DFT results

We ran transition-state theory on rev-vdW-DF2//r2SCAN+rVV10 on the reaction O-H* + TiI4 → O-TiI3* + HI at a full inhibitor layer of (dimethylamino)trimethylsilane (bound by SiMe3(NMe2) + H* → SiC3H9* + C2H7N; 0.7 per nm²) on SiOCH, modeled as methylated amorphous SiO2 with 2.8 Si-CH3 and 1.4 OH per nm² (10 Pa gas pressure, 1.45 nm² cell) (remark: not checked against measurements; one patch of a glass that a learned potential made; the slab may have a lower form; with estimated vibrations) and found that its log10 of the net rate per site in s⁻¹, ignoring competing reactions (250 °C) is -5.3, its log10 of the net rate per site in s⁻¹, ignoring competing reactions (400 °C) is -4.2 and its log10 of the net rate per site in s⁻¹, ignoring competing reactions (550 °C) is -3.5. When H2 adsorbed on a full inhibitor layer of acetic acid (bound by AcOH + OH* → C2H3O2* + H2O; 3.4 per nm²) on a-WO3 with 4.1 OH/nm² (W native oxide model) (1.46 nm² periodic slab model) is calculated with r2SCAN+rVV10 (remark: one patch of a glass that a learned potential made; the reference surface relaxed to a lower form), the change in the cell's dipole moment on adsorption (positive if its positive end points outward) is 0.00 e Å, the zero-point correction to the adsorption energy is 0.05 eV and the harmonic entropy of adsorption (250 °C, 1 bar) is -71 J/(mol K). When the reaction [C6H6N]* + TiI4 → I* + [C6H6N]TiI3* at a full inhibitor layer of aniline (bound by aniline → C6H6N* + ½ H2; 4.5 per nm²), less one molecule per cell, on clean TiN(100) (1.78 nm² periodic slab model) is calculated with r2SCAN+rVV10, the reacting Ti-N distance at the transition state is 3.48 Å, the reacting I-Ti distance at the transition state (shorter of two) is 2.66 Å and the reacting I-Ti distance at the transition state (longer of two) is 3.47 Å. We ran transition-state theory on r2SCAN+rVV10 on the reaction O-H* + MoCl5 → O-MoCl4* + HCl on Si(100)-(2×1), with one OH and one H on each dimer, and every OH on the same side of the row (1.18 nm² cell, gas at 10 Pa) (remark: this method missed its lab check on sticking probabilities; a lower, reacted state exists; includes a surface proton's move; other bonds change too) and found that its log10 of the net rate per site in s⁻¹, ignoring competing reactions (150 °C) is 4.2, its log10 of the net rate per site in s⁻¹, ignoring competing reactions (250 °C) is 4.1, its log10 of the net rate per site in s⁻¹, ignoring competing reactions (350 °C) is 4.1 and its log10 of the net rate per site in s⁻¹, ignoring competing reactions (450 °C) is 4.1. When the reaction C2H5S* → C2H5* + S* at a full inhibitor layer of diethyl disulfide (bound by Et2S2 → 2 C2H5S*; 2.5 per nm²) on clean ruthenium (0001) surface (1.57 nm² periodic slab model) is calculated with r2SCAN+rVV10, the Bader charge of the reacting Ru atom at the transition state is 0.10 e, the Bader charge of the reacting C atom at the transition state is -0.14 e and the Bader charge of the reacting S atom at the transition state is -0.42 e. We ran transition-state theory on rev-vdW-DF2//r2SCAN+rVV10 (no better than guessing on published processes) on the initial uptake of hydridodimethylaluminium with no inhibitor on bare TiN(100) versus amorphous SiO2 with 4.1 OH per nm² (precursor at 10 Pa) (remark: this method missed its lab check on sticking probabilities; first steps on ideal surfaces, not a film's selectivity; one patch of a glass that a learned potential made; the slab has a lower form; this approach missed its lab check on selectivity; uptake on TiN(100) may be too high) and found that its log10 of the uptake rate on TiN(100) over that on SiO2 (150 °C) is 0.0 and its log10 of the uptake rate on TiN(100) over that on SiO2 (250 °C) is 0.0. When the reaction O-H* + GaMe3 → O-GaMe2* + CH4 (GaMe3 = trimethylgallium) at a full inhibitor layer of butanethiol (bound by BuSH + OH* → C4H9S* + H2O; 3.3 per nm²) on amorphous HfO2 surface bearing 6.7 OH groups per nm² (1.19 nm² periodic slab model) is calculated with ωB97M-V//r2SCAN+rVV10 (remark: not checked against measurements; one patch of a glass that a learned potential made), the transition-state energy (relative to the separated reactants) is 0.27 eV, the activation barrier (from the adsorbed state) is 1.24 eV, the shift of the transition-state energy by the inhibitor (inhibited less uninhibited surface, each at its best site) is 0.65 eV, the reaction energy (from the separated reactants to the adsorbed products) is -1.02 eV and the reaction energy (from the separated reactants to the separated products) is -0.76 eV. When the reaction Hf(NMe2)4 → C8H23HfN4* + H* (by C-H scission; Hf(NMe2)4 = tetrakis(dimethylamido)hafnium) at a full inhibitor layer of dichlorodimethylsilane (bound by SiMe2Cl2 → SiC2H6* + 2 Cl*; 2.0 per nm²), less one molecule per cell, on bare W(110) (1.48 nm² cell, gas at 10 Pa) is calculated with transition-state theory on r2SCAN+rVV10 (remark: not checked against measurements; with estimated vibrations), the Arrhenius activation energy of the reaction from the adsorbed state (250 °C) is 0.17 eV, the log10 of the prefactor of the reaction from the adsorbed state in s⁻¹ (250 °C) is 8.5, the log10 of the rate constant of the reaction from the adsorbed state in s⁻¹ (250 °C) is 6.8, the log10 of the reverse rate constant in s⁻¹ (250 °C) is 9.8 and the log10 of the reaction probability per collision (250 °C) is -2.7.